Calculated properties

Q: What does RPBE//rev-vdW-DF2 give for the surface reaction Mo((CH3)3CN)(NH3)(ads) → Mo(NH3)(ads) + (CH3)3CN(ads) on Mo/N-terminated β-Mo2N(001) (remark: the program warned about an electronic state; the barrier may be too low, as DFT didn't follow the whole path)?
A: The reaction barrier measured from the adsorbed reactant is 0.67 eV.

Task: estimate the transition-state theory on rev-vdW-DF2//r2SCAN+rVV10 result for MoCl5 adsorbed on a full inhibitor layer of 1,3-dimethylimidazol-2-ylidene (bound by IMe → C5H7N2* + ½ H2; 2.6 per nm²), less one molecule per cell, on bare molybdenum(110) (surface cell area 1.54 nm²) (remark: not checked against measurements; with estimated vibrations).
Answer: molecular desorption activation energy from the local Arrhenius slope at 400 °C 5.13 eV, log10 of the rate constant for non-dissociative desorption in s⁻¹ at 250 °C -31.4, log10 of the rate constant for non-dissociative desorption in s⁻¹ at 400 °C -20.3 and log10 of the rate constant for non-dissociative desorption in s⁻¹ at 550 °C -13.4

Q: What does HSE06 give for Mg4Rh7P6 (space group Im-3m) (r2SCAN structure)?
A: The v_F (Fermi-surface average) is 4.33 ×10⁵ m/s.

Q: What does r²SCAN give for a zirconium self-interstitial in monoclinic ZrO2 (charge 0, atom: Zr with 7 O at 2.05 to 2.29 Å, 4.5 Å from the defect)?
A: The net Bader charge on Zr in the ground state is 2.65 e.